a-InGaZnO4 model prepared by cooling at 3 K/ps, Ga atom (bonded to 4 O; 2.64 Å from the defect) at an O vacancy (charge +2; the missing O was bonded to 1 In, 1 Ga and 2 Zn; nearest metals Zn at 2.1 Å, In at 2.2 Å, Zn at 2.3 Å, Ga at 2.6 Å and Ga at 3.6 Å) / r²SCAN (remark: such values missed their lab check; a learned potential made the glass; includes a lasting rearrangement of the glass; the sign means little, as η is near 1) / C_Q(⁷¹Ga) 20.4 MHz / asymmetry η_Q of the quadrupole coupling tensor 0.97
glassy Ga2O3, Ga atom (bonded to 5 O; to 6 O without the defect; 2.59 Å from the defect) at interstitial H (charge -1; as H on metal; nearest metals Ga at 1.6 Å, Ga at 1.7 Å, Ga at 2.5 Å, Ga at 2.6 Å and Ga at 3.2 Å) / HSE06 on r2SCAN geometries (remark: such values missed their lab check; a learned potential made the glass; usually not the lowest form at this charge) / C_Q(⁷¹Ga) 16.7 MHz